DFT results

reduced-density amorphous InGaZnO4 (ρ = 5.53 g cm⁻³), Zn atom (bonded to 4 O; 3.28 Å from the defect) at an O vacancy (charge 0; the missing O was bonded to 3 In and 1 Ga; nearest metals In at 1.7 Å, Ga at 1.8 Å, In at 2.4 Å, In at 2.6 Å and Zn at 3.3 Å); r2SCAN (remark: such values missed their lab check; a learned potential made the glass; the sign means little, as η is near 1); zinc-67 quadrupolar coupling C_Q: -24.0 MHz; EFG tensor asymmetry: 0.90